Q: What does r2SCAN+rVV10 give for Na3BiPu2Se6 (C2/m)?
A: The average Bader charge of Na is 0.86 e, the average Bader charge of Bi is 1.19 e, the average Bader charge of Pu is 1.73 e and the average Bader charge of Se is -1.20 e.

Task: estimate the r2SCAN+rVV10 result for Sr6Te3Se2S (C2/m).
Answer: number of electrons in occupied 3p states per S atom 5.4 and occupied S 3p band center relative to the valence band maximum -1.93 eV

Q: What does r2SCAN+rVV10 give for Ba4Sb2N (I4/mmm)?
A: The Ba 5d contribution to N(EF) in states per eV per Ba atom is 0.11, the Sb 5s contribution to N(EF) in states per eV per Sb atom is 0.003, the Sb 5p contribution to N(EF) in states per eV per Sb atom is 1.04 and the N 2p contribution to N(EF) in states per eV per N atom is 0.42.

Task: estimate the r2SCAN+U+rVV10 result for CoAu2F8 (C2/m) (remark: metallic, and in good metals electrons carry most of the heat).
Answer: Pugh ratio (K/G) 3.09, vl 3.85 km s⁻¹, transverse wave speed cT 1.83 km s⁻¹, Debye-averaged speed of sound 2.06 km s⁻¹, TD 262 K and κ_min 0.76 W m-1 K-1

Q: What does r²SCAN give for CaPd2Ag10 (Fmmm)?
A: The volume per atom is 18.5 Å³/atom.

Task: estimate the r²SCAN result for Ti4ZnC2S (P-6m2).
Answer: avg. Bader vol. (Ti) 9.4 Å³, avg. Bader vol. (Zn) 22.4 Å³, avg. Bader vol. (C) 13.4 Å³ and avg. Bader vol. (S) 18.3 Å³

Task: estimate the HSE result for La2LuSbO7 (Imma).
Answer: calculated smallest valence-to-conduction band separation at the same k-point 4.50 eV, calculated energy gap including spin-orbit interaction 4.32 eV and calculated direct band gap with SOC 4.48 eV

Task: estimate the r2SCAN+rVV10 result for Y4AgTe2Se (P2/m).
Answer: average imaginary part of the interband relative permittivity (800–2500 nm) 23

Q: What does r²SCAN give for Sr2Pt4CuSn3 (P-4m2)?
A: The number of electrons in occupied 5p states per Sn atom is 3.0 and the occupied Sn 5p band centre relative to EF is -3.38 eV.

Q: What does r2SCAN+rVV10 give for Ba3Pt4Sb4 (Immm)?
A: The density of states at the Fermi level with spin-orbit coupling is 0.36 per eV per atom.

Task: estimate the r²SCAN result for V3Mn2Fe (P4/mmm).
Answer: G-modulus 88.6 GPa, Young's modulus 206 GPa, ν 0.16, calculated density 6.65 g cm⁻³, B 102 GPa and universal anisotropy factor AU 0.02

Q: What does r²SCAN give for La2PdGa3Al4 (P-4m2)?
A: The DOS at the Fermi level is 0.34 per eV per atom.

Task: estimate the r2SCAN+rVV10 result for Tl3U2PuSe6 (C2/m).
Answer: unsigned on-site spin magnetic moment (U, w/ SOC) 2.42 Bohr magnetons, unsigned on-site spin magnetic moment (Pu, w/ SOC) 4.80 Bohr magnetons and net spin magnetisation including spin-orbit coupling 10.62 μB per formula unit

Q: What does r2SCAN shifted to the HSE06 gap give for Ag3SbF12 (P-1)?
A: The refractive index nc at 589 nm is 2.73, the 589 nm refractive index along an indicatrix axis inclined at 37° to a is 1.97 and the 589 nm refractive index along an indicatrix axis inclined at 39° to b is 2.26.

Q: What does r²SCAN give for Hf2NbVGe2 (Immm)?
A: The dNN(V–Ge) is 2.66 angstrom, the dNN(Nb–V) is 2.67 angstrom and the dNN(Hf–Ge) is 2.75 angstrom.

Task: estimate the r2SCAN+rVV10 result for C6H24Br2N4O2 (P2_1/c).
Answer: number of electrons in occupied 2p states per N atom 3.8, occupied N 2p band center relative to the valence band maximum -6.08 eV, number of electrons in occupied 4p states per Br atom 5.7 and occupied Br 4p band center relative to the valence band maximum -0.81 eV